DFT results

According to DFT-r2SCAN, CaMoN2 (Pnma) (no spin) has a mass per unit volume of 5.66 g/cc, an atomisation energy per atom of 5.27 eV atom⁻¹ and an electronic density of states at the Fermi level N(EF) of 0.227 per eV per atom.
According to DFT-r2SCAN, Ca3Ag2Ga9 (Pmmn) has a mass per unit volume of 5.92 g/cc, a ΔE vs. competing phases of 7 meV/atom, an atomisation energy per atom of 3.11 eV atom⁻¹ and an electronic density of states at the Fermi level N(EF) of 0.21 per eV per atom.
According to DFT-r2SCAN, tetragonal MgGeTeO6 (P42nm) has a mass per unit volume of 5.77 g/cc, a ΔE vs. competing phases of 5 meV/atom and an atomisation energy per atom of 4.55 eV atom⁻¹.
According to r2SCAN+U, rhombohedral MnMgBi2O6 (R3) has a mass per unit volume of 8.24 g/cc and a ΔE vs. competing phases of 11 meV/atom.
At the r2SCAN+U level, pyrochlore V2Lu2O7 shows a mass per unit volume of 7.71 g/cc and a ΔE vs. competing phases of 35 meV/atom.
At the r2SCAN+rVV10 level, monoclinic MgCu2SiTe3S (Cm) shows a mass per unit volume of 4.97 g/cc, a ΔE vs. competing phases of 88 meV/atom and an atomisation energy per atom of 3.59 eV atom⁻¹.
Experiment gives Cu3TbTe3 (trigonal, P-3) a density of 7.083 g/cm³ (pycnometric). At the DFT-r2SCAN level, orthorhombic Cu3TbTe3 (Pnnm) shows a mass per unit volume of 7.20 g/cc and a ΔE vs. competing phases of 11 meV/atom.
According to r2SCAN+rVV10, tetragonal Sn4In8Cd3RuAs16 (I-4m2) has a mass per unit volume of 5.68 g/cc, a ΔE vs. competing phases of 76 meV/atom, an atomisation energy per atom of 3.17 eV atom⁻¹ and an electronic density of states at the Fermi level N(EF) of 0.11 per eV per atom.
According to DFT-r2SCAN, cubic GaZrPd2 (Fm-3m) has a mass per unit volume of 9.41 g/cc, a ΔE vs. competing phases of 52 meV/atom, an atomisation energy per atom of 4.92 eV atom⁻¹ and an electronic density of states at the Fermi level N(EF) of 0.65 per eV per atom.
At the DFT-r2SCAN level, tetragonal Al2Au2La (P4/nmm) shows a mass per unit volume of 9.38 g/cc, a ΔE vs. competing phases of -43 meV/atom, an atomisation energy per atom of 4.41 eV atom⁻¹ and an electronic density of states at the Fermi level N(EF) of 0.54 per eV per atom.
According to DFT-r2SCAN, orthorhombic CuPdCa (Pnma) has a mass per unit volume of 6.12 g/cc, a ΔE vs. competing phases of 67 meV/atom, an atomisation energy per atom of 3.78 eV atom⁻¹ and an electronic density of states at the Fermi level N(EF) of 0.33 per eV per atom.
According to r2SCAN+rVV10, tetragonal MgAg2GeTe4 (I-42m) has a mass per unit volume of 5.43 g/cc, a ΔE vs. competing phases of 37 meV/atom and an atomisation energy per atom of 3.06 eV atom⁻¹.
According to DFT-r2SCAN, orthorhombic Cd5Au3Sr2 (Ibam) has a mass per unit volume of 8.74 g/cc, a ΔE vs. competing phases of 47 meV/atom, an atomisation energy per atom of 2.38 eV atom⁻¹ and an electronic density of states at the Fermi level N(EF) of 0.43 per eV per atom.
At the r2SCAN+rVV10 level, PbTm2S4 (Pnma) shows a mass per unit volume of 6.80 g/cc and a ΔE vs. competing phases of -18 meV/atom.
According to DFT-r2SCAN, tetragonal Cd3Pd (I4/mmm) has a mass per unit volume of 9.93 g/cc, a ΔE vs. competing phases of 21 meV/atom, an atomisation energy per atom of 2.08 eV atom⁻¹ and an electronic density of states at the Fermi level N(EF) of 0.27 per eV per atom.
According to DFT-r2SCAN, cubic ordered Mg0.25Cd0.75O (P-43m) has a mass per unit volume of 5.88 g/cc, a ΔE vs. competing phases of 109 meV/atom and an atomisation energy per atom of 3.60 eV atom⁻¹.
According to r2SCAN+rVV10, MnRh4In3 (P4/mmm) has a mass per unit volume of 10.70 g/cc, a ΔE vs. competing phases of 0 meV/atom, an atomisation energy per atom of 4.85 eV atom⁻¹ and an electronic density of states at the Fermi level N(EF) of 0.19 per eV per atom.
At the DFT-r2SCAN level, tetragonal AcGe2 (I41/amd) shows a mass per unit volume of 7.87 g/cc, a ΔE vs. competing phases of -16 meV/atom, an atomisation energy per atom of 4.47 eV atom⁻¹ and an electronic density of states at the Fermi level N(EF) of 0.38 per eV per atom.
At the DFT-r2SCAN level, tetragonal Sn2CdBeP4 (I-4) shows a mass per unit volume of 4.45 g/cc, a ΔE vs. competing phases of 27 meV/atom and an atomisation energy per atom of 3.32 eV atom⁻¹.
In the lab, Ga2O3 (α (corundum type), R-3c) shows a density of 6.4762 g/cm³ (297 K, X-ray density). In the lab, Ga2O3 (β, monoclinic, C2/m) shows a cohesive energy of 4.9031 eV per atom (0 K). At the DFT-r2SCAN level, alpha-Ga2O3 (R-3c) (ISPIN = 1) shows a mass per unit volume of 6.46 g/cc and an atomisation energy per atom of 4.91 eV atom⁻¹.
At the DFT-r2SCAN level, SrCoB (P4/nmm) shows a mass per unit volume of 4.49 g/cc, a ΔE vs. competing phases of 11 meV/atom, an atomisation energy per atom of 4.46 eV atom⁻¹ and an electronic density of states at the Fermi level N(EF) of 0.22 per eV per atom.
According to DFT-r2SCAN, orthorhombic GaTi3O (Cmcm) has a mass per unit volume of 5.67 g/cc, a ΔE vs. competing phases of -21 meV/atom, an atomisation energy per atom of 5.40 eV atom⁻¹ and an electronic density of states at the Fermi level N(EF) of 0.65 per eV per atom.
Experiment gives MnErO3 (hexagonal, P63cm) a density of 7.2 g/cm³ (pycnometry). According to r2SCAN+U, o-MnErO3 has a mass per unit volume of 8.07 g/cc and a ΔE vs. competing phases of 21 meV/atom.
At the DFT-r2SCAN level, Li2Pd5Te (I4/mmm) shows a mass per unit volume of 9.28 g/cc, a ΔE vs. competing phases of 23 meV/atom, an atomisation energy per atom of 3.69 eV atom⁻¹ and an electronic density of states at the Fermi level N(EF) of 0.28 per eV per atom.